Simulation summary

Q: What does r²SCAN give for Al2La (#141)?
A: The D_calc is 4.15 g/cm³, the decomposition energy (negative if stable) is 37 meV atom⁻¹, the crystal binding energy relative to isolated atoms is 4.21 eV per atom and the density of states at the Fermi energy is 0.71 per eV per atom.
In the lab, Al2La (Fd-3m) shows a density of 4.74 g/cm³ (X-ray density).

Task: estimate the r²SCAN result for ScNi4P3 (P4/mmm).
Answer: B_0 180 GPa

Task: estimate the r²SCAN result for Ca2DyTaO6 (P21/c).
Answer: average volume per atom 13.1 Å^3/atom

Q: What does band alignment in G0W0 (on r2SCAN's bands) give for the (11-20) surface of (H3O)HgF3 (R3c)?
A: The G₀W₀ ionisation potential (IP) is 9.99 eV and the G0W0 electron affinity of the most stable surface is 4.96 eV.

Q: What does r²SCAN give for RhPtLiO4 (#11)?
A: The B_0 is 120 GPa.

Task: estimate the HSE06+D3 result for As4S3 (#62).
Answer: calculated smallest direct gap 2.52 eV, calculated SOC-corrected band gap 2.49 eV, D_calc 3.86 g/cm³ and decomposition energy (negative if stable) 39 meV atom⁻¹
Experiment gives it a density of 3.51 g/cm³ (dimorphite I).

Task: estimate the r2SCAN+rVV10 result for AuSr16Tl15Br32Cl16 (#8).
Answer: average volume per atom 33.3 Å^3/atom

Task: estimate the a fit to the RPA's screening (on r2SCAN's bands) result for beta-V2Mg2O7.
Answer: screening parameter μ 1.35 Å⁻¹

Task: estimate the r²SCAN result for Zn2Ni3Lu6 (#139).
Answer: modulus of rigidity (G) 45 GPa and Young's modulus (Y) 115 GPa

Task: estimate the GGA-PBEsol result for Pt6La4CaNaAs6 (#148).
Answer: average volume per atom 21.6 Å^3/atom

Q: What does r²SCAN give for WO2 (#87)?
A: The D_calc is 9.50 g/cm³, the decomposition energy (negative if stable) is 107 meV atom⁻¹ and the crystal binding energy relative to isolated atoms is 6.54 eV per atom.
Experimentally, WO2 (P21/c) has a density of 11.05 g/cm³ and a cohesive energy of 6.71 eV per atom (heats of formation).

Task: estimate the HSE result for Hf2N2Po (#71).
Answer: total magnetic moment per atom 0.00 Bohr magnetons per atom